HfTiGe4 [Amm2], -1.2% biaxial strain in the (001) plane; DFT-r2SCAN; lowest zone-center optical phonon frequency (negative if imaginary) 93.30 cm-1
In₃Al₂As₃Sb₂ [R3m, rhombohedral]; DFT-PBEsol; lowest zone-center optical phonon frequency (negative if imaginary) 27.88 cm-1; mean phonon thermal conductivity κph at a temperature of 300 K 8.808 W m⁻¹ K⁻¹; κ_lat ⊥ c at 300 K 10.82 W m⁻¹ K⁻¹; directionally averaged lattice thermal conductivity at 300 K without isotope scattering 8.841 W m⁻¹ K⁻¹
Mg₂CdZnTe₄ [Pmm2, orthorhombic], [010], [100] shear strain component = +3.38%; r2SCAN+D3(BJ)-ATM; lowest zone-center optical phonon frequency (negative if imaginary) 35.80 cm-1; average ε∞ 6.178; direction-averaged n(0) 2.486
Sc3N2 [R-3m]; DFT-PBEsol; lowest zone-center optical phonon frequency (negative if imaginary) 138.8 cm-1
Sn₁₁C [P3m1, trigonal]; MACE-MPA-0 (machine-learned potential); lowest zone-center optical phonon frequency (negative if imaginary) 17.63 cm-1
W₃Cr [Cmmm, orthorhombic]; SevenNet-l3i5 (machine-learned potential); lowest zone-center optical phonon frequency (negative if imaginary) 70.69 cm-1
TiCoCuSn [F-43m]; vdW-DF2; lowest zone-center optical phonon frequency (negative if imaginary) 112.4 cm-1
WAs₂ [C2/m, monoclinic], -1% (001) biaxial strain; DFT-r2SCAN; lowest zone-center optical phonon frequency (negative if imaginary) 123.7 cm-1
Ti₂AlRh [P4/mmm, tetragonal]; AM05; lowest zone-center optical phonon frequency (negative if imaginary) 137.5 cm-1
Hf₂ZrTiS₄Se₄ [C2/m, monoclinic]; rVV10; lowest zone-center optical phonon frequency (negative if imaginary) -83.10 cm-1
delta-AuSn, +1.2% (0001) biaxial strain; vdW-DF; lowest zone-center optical phonon frequency (negative if imaginary) 44.33 cm-1
Mg₂SnZn₂Te₅ [Imm2, orthorhombic]; MACE-MPA-0 (machine-learned potential); lowest zone-center optical phonon frequency (negative if imaginary) 16.93 cm-1
Ru₄Zn₃NiP₄ [P4̄3m, cubic]; HSEsol; lowest zone-center optical phonon frequency (negative if imaginary) 81.26 cm-1
MnTl₁₂ [Im3̄, cubic]; DFT-r2SCAN; lowest zone-center optical phonon frequency (negative if imaginary) 20.99 cm-1
SrCr₂Sb₂ [P3̄m1, trigonal]; HSE12s; lowest zone-center optical phonon frequency (negative if imaginary) 68.37 cm-1
L10 CoPt [P4/mmm]; HSEsol (remark: doubtful: the cell isn't fully relaxed); lowest zone-center optical phonon frequency (negative if imaginary) 168.5 cm-1
AgZn₂ [P3̄m1, trigonal]; AM05; lowest zone-center optical phonon frequency (negative if imaginary) 80.48 cm-1
GaAl5P6 [P3m1]; DFT-PBEsol; lowest zone-center optical phonon frequency (negative if imaginary) 56.39 cm-1; mean phonon thermal conductivity κph at a temperature of 300 K 45.99 W m⁻¹ K⁻¹; κ_lat ⊥ c at 300 K 54.40 W m⁻¹ K⁻¹; directionally averaged lattice thermal conductivity at 300 K without isotope scattering 46.56 W m⁻¹ K⁻¹
Au3NbSe4 [P-43m]; PET-MAD-S 1.6 (machine-learned potential); lowest zone-center optical phonon frequency (negative if imaginary) 18.77 cm-1
CdGa₄P₄S [R3m, rhombohedral]; DFT-r2SCAN; lowest zone-center optical phonon frequency (negative if imaginary) 44.00 cm-1; average ε∞ 8.624; direction-averaged n(0) 2.937
GaGeO₃ [P3̄1m, trigonal]; PET-OMat-S (machine-learned potential); lowest zone-center optical phonon frequency (negative if imaginary) 148.1 cm-1; mean phonon thermal conductivity κph at a temperature of 300 K 25.51 W m⁻¹ K⁻¹; κ_lat ⊥ c at 300 K 30.48 W m⁻¹ K⁻¹; phonon thermal conductivity along the c-axis at 300 K 15.56 W m⁻¹ K⁻¹; directionally averaged lattice thermal conductivity at 300 K without isotope scattering 26.08 W m⁻¹ K⁻¹
Sn₂Si₂CGe₃ [Amm2, orthorhombic], -1.5% strain applied along the [001] axis; DFT-HSE06; lowest zone-center optical phonon frequency (negative if imaginary) 49.43 cm-1
AlYSn₂ [I4/mmm, tetragonal]; DFT-r2SCAN; lowest zone-center optical phonon frequency (negative if imaginary) 45.77 cm-1; phonon contribution to the basal-plane electrical resistivity at 300 K 17.40 uOhm cm; phonon-limited electrical resistivity ρc at 300 K 26.60 uOhm cm; EPC constant λ 0.593; average distance an electron travels between collisions at 300 K 7.939 nm
Mg₂CoSn [P6₃/mmc, hexagonal], -1% strain applied along the [112̄0] axis; DFT-r2SCAN; lowest zone-center optical phonon frequency (negative if imaginary) 83.72 cm-1
Cu₂In₂SnSb [P4̄m2, tetragonal]; MACE-MPA-0 (machine-learned potential); lowest zone-center optical phonon frequency (negative if imaginary) 49.41 cm-1
AgBO₂ [C2/c, monoclinic]; DFT (LDA); lowest zone-center optical phonon frequency (negative if imaginary) 94.53 cm-1
InAuSb₂ [P3m1, trigonal]; PET-OMAD-S (machine-learned potential); lowest zone-center optical phonon frequency (negative if imaginary) 29.28 cm-1
Fe₄Co₅ [I4/mmm, tetragonal]; DFT-r2SCAN (remark: doubtful: it relaxed to a cell whose proportions differ from the given one's by over 8%); lowest zone-center optical phonon frequency (negative if imaginary) 117.2 cm-1
PbSi₄C [Imm2, orthorhombic], -2.4% strain applied along the [010] axis; DFT-PBEsol; lowest zone-center optical phonon frequency (negative if imaginary) 60.25 cm-1
Ti₄PtCu [P4/mmm, tetragonal], constrained to the Ti₄PtAg lattice; DFT-HSE06; lowest zone-center optical phonon frequency (negative if imaginary) 89.76 cm-1
ordered ZnSe₀.₈Te₀.₂ [I4̄m2, tetragonal], (100) biaxial strain, ε∥ = +2%, ε⊥ = 0; DFT-r2SCAN; lowest zone-center optical phonon frequency (negative if imaginary) 48.84 cm-1
NaLuTe₂ [R3̄m, rhombohedral]; PET-OMat-S (machine-learned potential); lowest zone-center optical phonon frequency (negative if imaginary) 86.95 cm-1; mean phonon thermal conductivity κph at a temperature of 300 K 1.418 W m⁻¹ K⁻¹; κ_lat ⊥ c at 300 K 1.715 W m⁻¹ K⁻¹; phonon thermal conductivity along the c-axis at 300 K 0.824 W m⁻¹ K⁻¹; directionally averaged lattice thermal conductivity at 300 K without isotope scattering 1.427 W m⁻¹ K⁻¹